Simulation summary

- Al at the Σ11 (113)[1-10] symmetric tilt grain boundary in bcc Mo, one solute atom per 0.99 nm²: DFT (r2SCAN) (remark: only its sign was checked against measurements) Rice-Wang embrittlement energy per solute atom, signed negative for embrittlers and positive for cohesion enhancers, solute at its lowest-energy site on either fracture surface -0.57 eV, solute-induced change in work of separation, with the solute at its most stable site on either fracture surface -0.09 J/m^2